First-principles data

InTl2KF4 (Pm) | hybrid DFT (HSE06) | calculated min. direct gap 3.099 eV
SnAlAgS4 (I-4), (001) biaxial strain, ε = +1.6% | DFT (r2SCAN) | E_strain 1.125 meV atom⁻¹ | mean in-plane normal stress in the tension-positive convention 0.466 GPa
RbVTe3 (C2221) | DFT (r2SCAN) | cell volume per atom 33.1 Å³ per atom
3C-AlN, uniaxially strained by +0.75% along [111] | DFT-LDA | E_strain 0.742 meV atom⁻¹ | longitudinal stress in uniaxial tension (+) or compression (−) 3.231 GPa
Sn5Ge2Pb3 (Imm2) | hybrid DFT (HSE06) | cell volume per atom 34.4 Å³ per atom
AgYGe2S4 (P2/m) | DFT-LDA | lowest zone-center optical phonon frequency (negative if imaginary) -33.39 cm^-1
WZn2CaO6 (R3) | DFT (r2SCAN) | length of lattice vector a 5.374 Å | lattice constant c 14.25 Å | mass density 6.301 g/cc | mean NN distance 1.930 Å | mean bond length at the Zn site for 3-fold coordination 1.973 Å
Ga2Al4Ca3 (P-62m) | DFT (PBEsol) | cell volume per atom 21.2 Å³ per atom